| formula | symmetry | theory | result |
|---|---|---|---|
| Cu4 Ge2 Si2 Y3 | Immm, orthorhombic | r²SCAN | number of 4p electrons per germanium atom in filled states 3.1; centre of gravity of the occupied Ge 4p states with respect to the Fermi energy -2.77 eV; number of 3p electrons per silicon atom in filled states 3.4; centre of gravity of the occupied Si 3p states with respect to the Fermi energy -3.09 eV |
| B2 Na2 O6 Pb1 | R-3, rhombohedral | r²SCAN | number of 2p electrons per oxygen atom in filled states 5.0; O 2p-band center vs. VBM (occupied states) -2.47 eV |
| Am2 O8 Ti3 | C2/m, monoclinic | r2SCAN+U | number of 6d electrons per americium atom in filled states 1.0; centre of gravity of the occupied Am 6d states with respect to the Fermi energy -5.91 eV; number of 5f electrons per americium atom in filled states 6.6; centre of gravity of the occupied Am 5f states with respect to the Fermi energy -0.41 eV; number of 3d electrons per titanium atom in filled states 2.0; centre of gravity of the occupied Ti 3d states with respect to the Fermi energy -5.71 eV |
| Ca1 Ge2 Ir1 | Cmcm, orthorhombic | r²SCAN | number of 5d electrons per iridium atom in filled states 8.2; centre of gravity of the occupied Ir 5d states with respect to the Fermi energy -3.10 eV; number of 4s electrons per germanium atom in filled states 1.5; centre of gravity of the occupied Ge 4s states with respect to the Fermi energy -8.82 eV; number of 4p electrons per germanium atom in filled states 3.0; centre of gravity of the occupied Ge 4p states with respect to the Fermi energy -3.46 eV |
| Au2 Mg1 Mn1 | P4/mmm, tetragonal | r²SCAN | number of 3d electrons per manganese atom in filled states 5.5; centre of gravity of the occupied Mn 3d states with respect to the Fermi energy -3.50 eV; number of 5d electrons per gold atom in filled states 9.8; centre of gravity of the occupied Au 5d states with respect to the Fermi energy -5.11 eV |
| Co1 Cs3 O4 | Pnma, orthorhombic | r2SCAN+U | number of 5p electrons per cesium atom in filled states 5.9; Cs 5p-band center vs. VBM (occupied states) -7.59 eV; number of 3d electrons per cobalt atom in filled states 6.7; Co 3d-band center vs. VBM (occupied states) -4.88 eV; number of 2p electrons per oxygen atom in filled states 5.0; O 2p-band center vs. VBM (occupied states) -1.91 eV |
| Al2 Ce1 Ge2 | P-3m1, trigonal | r²SCAN | number of 5d electrons per cerium atom in filled states 2.1; centre of gravity of the occupied Ce 5d states with respect to the Fermi energy -2.85 eV; number of 4f electrons per cerium atom in filled states 1.2; centre of gravity of the occupied Ce 4f states with respect to the Fermi energy -0.55 eV; number of 3p electrons per aluminum atom in filled states 1.8; centre of gravity of the occupied Al 3p states with respect to the Fermi energy -4.82 eV |
| B2 Ba1 Fe1 O6 | P-1, triclinic | r2SCAN+U | number of 2p electrons per oxygen atom in filled states 5.0; O 2p-band center vs. VBM (occupied states) -2.86 eV |
| Y2In3Ga3 | Pmmm | r²SCAN | number of 4s electrons per gallium atom in filled states 1.2; centre of gravity of the occupied Ga 4s states with respect to the Fermi energy -5.92 eV; number of 4p electrons per gallium atom in filled states 2.0; centre of gravity of the occupied Ga 4p states with respect to the Fermi energy -2.97 eV |
| BaSrMgAsP | Cmc21 | r2SCAN+rVV10 | number of 3p electrons per phosphorus atom in filled states 4.9; P 3p-band center vs. VBM (occupied states) -1.55 eV |
| Li2Co(CO3)2·4H2O | C2/c | r2SCAN+U+rVV10 | number of 2p electrons per oxygen atom in filled states 4.9; O 2p-band center vs. VBM (occupied states) -3.89 eV |
| Ag1 La2 Mg4 Ru1 | Amm2, orthorhombic | r²SCAN | number of 5d electrons per lanthanum atom in filled states 2.7; centre of gravity of the occupied La 5d states with respect to the Fermi energy -1.65 eV; number of 4f electrons per lanthanum atom in filled states 0.2; centre of gravity of the occupied La 4f states with respect to the Fermi energy -1.33 eV; number of 4d electrons per ruthenium atom in filled states 7.8; centre of gravity of the occupied Ru 4d states with respect to the Fermi energy -1.83 eV |